Calculated properties

Calculations on a stack of α-In2Se3 (fourfold side down), α-In2Se3 (fourfold side up) and α-In2Se3 (fourfold side down) (bottom to top) in AbBcA BcAaB AbBcA stacking (stacking listed bottom to top, anions in uppercase) with rev-vdW-DF2 with spin-orbit coupling (remark: not checked against measurements) yield an electrostatic potential offset of layer 2 relative to layer 1 (averaged over each layer's atoms, layers labelled from the bottom) of 3.9 mV and an electrostatic potential offset of layer 3 relative to layer 2 (averaged over each layer's atoms, layers labelled from the bottom) of -22.4 mV.
With RPBE on r²SCAN geometries, we obtain for Ni diffusion by exchange with a vacancy in TiSi2 (titanium disilicide) (Fddd) (substituting for Ti, as a complex with a vacant Ti site, axes ordered a < b < c) (remark: not checked against measurements) a vacancy–solute binding energy, positive for attraction of 0.41 eV.
With transition-state theory on rev-vdW-DF2//r²SCAN+rVV10, we obtain for MoO2Cl2 adsorbed on a full inhibitor layer of dichlorodimethylsilane (bound by SiMe2Cl2 + H* → SiC2H6Cl* + HCl; 2.8 per nm²) on amorphous SiO2 with 4.1×10¹⁴ OH/cm² (1.45 nm² supercell, gas pressure 10 Pa) (remark: not checked against measurements; one patch of a glass that a learned potential made; the slab has a lower form; with estimated vibrations) a log₁₀ of the equilibrium fractional surface coverage of the undissociated molecule at 400 °C, reactions excluded of -10.6.
Calculations on OH-covered amorphous HfO2 (6.7 nm⁻²) (1.20 nm^2 surface supercell) with HSE06//r²SCAN+rVV10 (remark: one patch of a glass that a learned potential made) yield a HOMO level of the slab relative to vacuum of -6.37 eV and a CBM of the slab vs. vacuum of -1.06 eV.
With DFT-HSE06, we obtain for Be_Si in Si (silicon) (energetically preferred configuration in each charge state) a P_min (q = -1, E_F at VBM), lowest principal value of the elastic dipole tensor P_ij (P > 0 for expansion) of -8.6 eV, a second-largest principal value of the elastic dipole tensor P_ij at q = -1 with the Fermi level at the valence band edge (positive sign for expansion) of -1.7 eV and a P_1 in the -1 charge state for E_F = E_v (elastic dipole principal values ordered P_1 ≥ P_2 ≥ P_3, positive for dilatation of the crystal) of -1.7 eV.
With r²SCAN+rVV10, we obtain for a slab model of the monoclinic Hf0.5Zr0.5O2 (101) surface (P21/c, free-standing, 7 cation layers) (alternating Hf/Zr atomic layers, clean surfaces) (remark: not checked against measurements) a mean interplanar spacing of cation planes 1 and 2 over both film surfaces, indexed from each surface inwards of 1.231 angstrom, a mean interplanar spacing of cation planes 2 and 3 over both film surfaces, indexed from each surface inwards of 1.976 angstrom and a mean interplanar spacing of cation planes 3 and 4 over both film surfaces, indexed from each surface inwards of 1.650 angstrom.
With DFT-HSE06, we obtain for Sn on Te's site in rhombohedral Sb2Te3 (R-3m) (on the 6c site with 3 Sb neighbours at a mean 3.00 Å) a shortest Sn–Sb separation, defect charge -1 of 2.97 angstrom, an off-center displacement of Sn (charge state -1) of 0.48 angstrom, a shortest Sn–Sb separation, defect charge -2 of 2.97 angstrom and an off-center displacement of Sn (charge state -2) of 0.50 angstrom.
Calculations on gaseous BH2(NH2)⁺ (doublet, cation of: aminoborane) with ωB97X-D3(BJ) yield a Hirshfeld charge on B of 0.39 e, a charge from Hirshfeld population analysis on each terminal H bound to the central B of 0.05 e, a stockholder (Hirshfeld) charge on the amido ligand of 0.52 e, a spin population (Hirshfeld) of the boron atom of 0.08, a Hirshfeld spin population on each terminal H atom bonded to the central B of 0.09 and an amido ligand spin population (Hirshfeld) of 0.75.
Calculations on the ligand transfer O* + CF4 → O-CF3* + F*, which hands F to a top Al atom (originally bonded to 3 O) on bare α-Al2O3(0001) (1.37 nm² cell) with r²SCAN+rVV10 yield a transition-state Bader charge of the reacting O atom of -1.62 e, a transition-state Bader charge of the reacting Al atom of 2.59 e, a transition-state Bader charge of the reacting C atom of 2.62 e and a transition-state Bader charge of the reacting F atom of -0.86 e.
Calculations on gaseous HNCO⁻ (doublet, anion of: isocyanic acid) with ωB97X-D3(BJ) (remark: the ion is at best metastable) yield a ZPVE of 0.555 eV.
With DD-PBE0 on HSE06 geometries, we obtain for Cl_C in diamond (carbon) (charge +2, spin 1/2, about C3v symmetry, nucleus: C with 4 C at 1.54 to 1.55 Å, 2.54 Å from the atom with the most spin, mean of 6 alike) a carbon-13 contact hyperfine coupling of 6.17 MHz, a dipolar ¹³C hyperfine coupling constant T (A∥ = a_iso + 2T) of 1.06 MHz and a N↑ − N↓ in the atom's Voronoi cell of 0.006 electrons.
Calculations on the reaction BC* → B* + C* on Si-terminated CoSi2(111) with rev-vdW-DF2 (remark: this method missed its lab check) yield an activation energy (E_a) relative to the adsorbed reactant state of 1.74 eV.